Computed values

Crystal; Space group; Case; Theory; Remark; Result; experimental value
Ag4Co3IrTe8; R-3m; (0001)-plane biaxial strain: -1%; HSE06; -; "strain energy 2.156 meV atom⁻¹; mean in-plane stress σ∥ (positive = tensile) -1.307 GPa"; -
ScIn3S6; R-3; (10-10)-plane biaxial strain: -0.5%; r2SCAN; -; "strain energy 0.453 meV atom⁻¹; mean in-plane stress σ∥ (positive = tensile) -0.612 GPa"; -
magnesium telluride (MgTe); F-43m; (110)-plane biaxial strain: -0.5%; PBEsol; -; ε(0) 7.9; unstrained MgTe (β, wurtzite, P63mc): static permittivity 6.1
Cu2HgSnSeTe3; Ama2; -; r2SCAN; -; "ρ 6.523 g/cm³; ⟨dNN⟩ 2.565 angstrom; unit-cell edge length a 8.725 angstrom; lattice constant b 8.712 angstrom; c 12.17 angstrom; average nearest-neighbor distance at the 4-coordinate Hg site 2.812 angstrom"; -
MnSO4; Cmcm; -2.4% biaxial strain in the (001) plane; HSEsol; -; highest spin moment of any atom 4.625 Bohr magnetons; unstrained MnSO4 (orthorhombic, Cmcm): ordered moment 4.8 μB (for Mn, 4.2 K)
epsilon-FeSi; P213; -; N12; -; "strong-absorption edge at α = 10 × 10⁴ cm⁻¹ 0.337 eV; reflectivity R(λ = 589 nm) 48.79 %; refractive index at 589 nm 4.217; optical constant k at λ = 589 nm 2.392; refractive index at 193 nm 2.844; optical constant k at λ = 193 nm 3.103"; -
Mg3MnO4; Cmmm; at the lattice parameters of Mg3CuO4; r2SCAN; -; highest spin moment of any atom 4.268 Bohr magnetons; -
CrPd2O6; C2/m; moments aligned ferromagnetically; rev-vdW-DF2; -; calculated band gap Eg 0.00 eV; -
Mg2SnHgSe4; C2/m; -; PBEsol; -; formation enthalpy -0.72 eV atom⁻¹; -
Ti5GeSi2; I4/mcm; -; SevenNet-0 (machine-learned potential); -; wavenumber of the lowest-lying optical phonon at the Brillouin zone centre (negative if imaginary) 118.3 cm-1; -
Ti4GaSn; P-6m2; -; LAK; -; calculated band gap Eg 0.00 eV; -
SnI3; R-3; -; optPBE-vdW; -; mean atomic volume 50.4 A^3/atom; -
ScMnPb; P4/nmm; at the lattice parameters of ScMnGe; r2SCAN; doubtful; orbital moment m_orb of the most strongly magnetic element 0.022 Bohr magnetons; -
NaAlSiS4; I-4; -; PBEsol; -; mean atomic volume 23.2 A^3/atom; -
HgN2; C2/m; -; r2SCAN; -; formation enthalpy 0.06 eV atom⁻¹; -
CuPt4Ag3; P3m1; -; MACE-MPA-0 (machine-learned potential); -; "Voigt–Reuss–Hill shear modulus 41.23 GPa; VRH Young's modulus 113.3 GPa; C11 229.3 GPa; C12 134.5 GPa; C13 97.60 GPa; C33 232.1 GPa"; -
In5GaAs2Sb4; Pm; -0.5% strain applied along the [010] axis; OFR2; doubtful; average DOS within approximately ±0.4 eV of the Fermi level 0.478 states/eV per atom; -
Ta2Pb; I4/mmm; -; PET-OMat-S (machine-learned potential); -; "C44 72.39 GPa; Poisson's ratio (Voigt–Reuss–Hill average) 0.294; aggregate compressional wave velocity VP 3.800 km s⁻¹; vt (polycrystal) 2.052 km s⁻¹; θD from the mean sound velocity 250.4 K"; -
Sn4Ge5Si5; R3m; +2% biaxial strain in (0001), no Poisson relaxation; PBEsol; -; "strain energy 9.123 meV atom⁻¹; mean in-plane stress σ∥ (positive = tensile) 2.891 GPa"; -
CaNiO; P42/mmc; -; HSE06; -; bulk elastic modulus 100 GPa; -
HfNbMoS6; R3; -; r2SCAN+rVV10; not the ground state; mean atomic volume 20.5 A^3/atom; -
CdZn5SSe5; P3m1; -2.4% strain applied along the [11-20] axis; HSE06; -; "unit-cell edge length a 4.049 angstrom; c 20.00 angstrom; ρ 5.151 g/cm³; ⟨dNN⟩ 2.445 angstrom; shortest bond length from Se to its first coordination sphere 2.460 angstrom; longest center-to-vertex distance in the Se coordination polyhedron 2.651 angstrom"; -
MgPt2Al; P4/mmm; -0.5% strain applied along the [001] axis; r2SCAN; -; calculated band gap Eg 0.00 eV; -
TeAsCl; P3m1; -; HSE06+D3; -; "C33 25.20 GPa; C44 9.63 GPa; Poisson's ratio (Voigt–Reuss–Hill average) 0.226"; -